Relaxed structures from a DFT study of the reaction AlCl3* → AlCl2* + Cl* on Al-terminated RuAl(100) precovered with 2.5 Me-amd per nm²

They can include metastable forms and reference structures, such as a clean host or a free molecule. Learned potentials proposed many of the starting structures, and made any amorphous part.

A slab (Al72C16H36N8Ru54), relaxed in rev-vdW-DF2 with the first 72 atoms held:
186
Lattice="12.6974 0 0 0 12.6974 0 0 0 27.5" pbc="T T F"
Al 0 0 6
Al 4.233 0 6
Al 8.465 0 6
Al 2.116 2.116 6
Al 6.349 2.116 6
Al 10.581 2.116 6
Al 0 4.233 6
Al 4.233 4.233 6
Al 8.465 4.233 6
Al 2.116 6.349 6
Al 6.349 6.349 6
Al 10.581 6.349 6
Al 0 8.465 6
Al 4.233 8.465 6
Al 8.465 8.465 6
Al 2.116 10.581 6
Al 6.349 10.581 6
Al 10.581 10.581 6
Ru 2.116 0 7.496
Ru 6.349 0 7.496
Ru 10.581 0 7.496
Ru 0 2.116 7.496
Ru 4.233 2.116 7.496
Ru 8.465 2.116 7.496
Ru 2.116 4.233 7.496
Ru 6.349 4.233 7.496
Ru 10.581 4.233 7.496
Ru 0 6.349 7.496
Ru 4.233 6.349 7.496
Ru 8.465 6.349 7.496
Ru 2.116 8.465 7.496
Ru 6.349 8.465 7.496
Ru 10.581 8.465 7.496
Ru 0 10.581 7.496
Ru 4.233 10.581 7.496
Ru 8.465 10.581 7.496
Al 0 0 8.993
Al 4.233 0 8.993
Al 8.465 0 8.993
Al 2.116 2.116 8.993
Al 6.349 2.116 8.993
Al 10.581 2.116 8.993
Al 0 4.233 8.993
Al 4.233 4.233 8.993
Al 8.465 4.233 8.993
Al 2.116 6.349 8.993
Al 6.349 6.349 8.993
Al 10.581 6.349 8.993
Al 0 8.465 8.993
Al 4.233 8.465 8.993
Al 8.465 8.465 8.993
Al 2.116 10.581 8.993
Al 6.349 10.581 8.993
Al 10.581 10.581 8.993
Ru 2.116 0 10.489
Ru 6.349 0 10.489
Ru 10.581 0 10.489
Ru 0 2.116 10.489
Ru 4.233 2.116 10.489
Ru 8.465 2.116 10.489
Ru 2.116 4.233 10.489
Ru 6.349 4.233 10.489
Ru 10.581 4.233 10.489
Ru 0 6.349 10.489
Ru 4.233 6.349 10.489
Ru 8.465 6.349 10.489
Ru 2.116 8.465 10.489
Ru 6.349 8.465 10.489
Ru 10.581 8.465 10.489
Ru 0 10.581 10.489
Ru 4.233 10.581 10.489
Ru 8.465 10.581 10.489
Al 4.228 8.47 11.946
Al 0.004 12.692 11.947
Al 4.234 0.001 11.95
Al 2.132 2.111 11.959
Al 6.364 2.131 11.984
Al 10.577 2.126 11.961
Al 4.23 4.225 11.957
Al 8.46 4.226 11.978
Al 12.686 4.249 11.98
Al 2.11 6.346 11.958
Al 6.358 6.345 11.96
Al 10.586 6.355 11.972
Al 12.68 8.447 11.985
Al 8.483 8.453 11.981
Al 2.115 10.581 11.957
Al 6.344 10.597 11.96
Al 10.579 10.575 11.959
Al 8.457 12.694 11.957
Ru 6.348 0.035 13.536
Ru 10.583 0.031 13.496
Ru 4.268 2.116 13.534
Ru 8.489 2.128 13.539
Ru 12.694 2.124 13.485
Ru 2.086 4.228 13.532
Ru 10.564 4.213 13.528
Ru 6.362 4.256 13.543
Ru 8.442 6.33 13.529
Ru 4.264 6.351 13.495
Ru 2.099 8.481 13.501
Ru 6.357 8.461 13.485
Ru 0.016 10.562 13.507
Ru 4.198 10.58 13.529
Ru 8.461 10.55 13.534
Ru 2.114 12.663 13.528
Ru 0.006 6.344 13.58
Ru 10.578 8.472 13.581
Al 4.229 0.002 14.738
Al 12.691 0 14.732
Al 2.117 2.095 14.736
Al 4.227 4.237 14.731
Al 10.556 6.33 14.732
Al 2.151 6.371 14.734
Al 4.232 8.459 14.731
Al 6.328 10.58 14.736
Al 10.604 10.617 14.737
Al 8.469 12.692 14.733
Al 10.618 2.147 14.926
Al 8.444 4.207 14.948
Al 12.645 4.194 14.936
Al 6.377 6.384 14.929
Al 8.427 8.408 14.939
Al 0.025 8.484 14.95
Al 2.072 10.535 14.947
Al 6.415 2.182 14.95
N 10.957 2.18 16.875
N 6.582 2.374 16.914
N 12.631 3.825 16.888
N 8.266 4.012 16.912
N 6.384 6.744 16.875
N 8.051 8.397 16.889
N 0.232 8.681 16.91
N 1.868 10.369 16.905
H 5.322 0.721 17.078
H 9.193 1.093 17.127
H 5.239 5.019 17.14
H 10.025 5.123 17.057
H 1.241 5.436 17.128
H 11.807 6.93 17.08
H 9.699 9.652 17.139
H 3.552 11.587 17.074
C 11.937 2.85 17.498
C 7.058 7.725 17.494
C 7.384 3.24 17.561
C 0.995 9.579 17.551
C 10.136 1.268 17.669
C 5.723 1.516 17.726
C 0.94 4.532 17.68
C 9.187 4.822 17.706
C 5.421 5.974 17.66
C 12.145 7.753 17.728
C 8.777 9.389 17.68
C 2.728 11.232 17.713
H 10.614 0.281 17.821
H 1.859 3.935 17.838
H 4.441 6.482 17.754
H 8.21 10.33 17.819
H 8.716 5.745 18.091
H 2.203 12.127 18.097
H 4.856 2.054 18.157
H 11.245 8.217 18.168
H 6.269 1.017 18.546
H 9.631 4.264 18.548
H 0.041 7.303 18.541
H 3.19 10.7 18.562
H 9.873 1.685 18.655
H 0.556 4.856 18.662
H 5.79 5.732 18.669
H 9.071 9.006 18.673
C 12.304 2.47 18.919
C 6.652 8.12 18.901
H 12.026 1.434 19.138
H 0.687 2.571 19.079
C 7.276 3.331 19.071
H 5.589 7.918 19.074
H 6.823 9.19 19.071
C 0.864 9.712 19.055
H 6.232 3.228 19.393
H 7.655 4.286 19.449
H 12.559 9.43 19.393
H 1.055 10.742 19.379
H 7.847 2.525 19.561
H 1.586 9.063 19.579
H 11.802 3.117 19.659
H 7.225 7.569 19.665
